Simulation summary

crystal & space group & case & method & remark & result \\
\hline
cubic In$_2$O$_3$ & - & N$_{\mathrm{O}}$-V$_{\mathrm{In}}$ complex, charge 0, spin 1, on the In site with 6 O at a mean 2.19 Å, about C1 symmetry, nucleus: In with 6 O at 2.12 to 2.22 Å, 4.91 Å from the atom with the most spin & HSE06 & - & quadrupole coupling eQVzz/h of ¹¹⁵In -108 MHz; field-gradient asymmetry η 0.73; net spin on the atom (in its Voronoi cell) 0.001 electrons; net p spin on the atom (in its PAW sphere) 0.001 electrons \\
InGaZnO4 & P2/m & W on In's site, Ga and Zn ordered in rows, charge +2, spin 1/2, on the In site with 6 O at a mean 2.19 Å, about Ci symmetry, nucleus: In with 6 O at 2.13 to 2.30 Å, 3.34 Å from the atom with the most spin, mean of 2 alike & r²SCAN on HSE06 geometries & sensitive to the k-mesh & quadrupole coupling eQVzz/h of ¹¹⁵In 148 MHz; net spin on the atom (in its Voronoi cell) 0.003 electrons \\